First-principles data

tetragonal indium rhenium oxide (InReO₄) (space group #109)
functional: r2SCAN
maximum local magnetic moment: 0.88 Bohr magnetons
magnetisation μ_0M: 0.00 T
min(E_non-FM) − E_FM: -12 meV per magnetic atom

tetragonal intermetallic PdPt₉ (111) (space group #83)
functional: r2SCAN
work function φ: 5.42 eV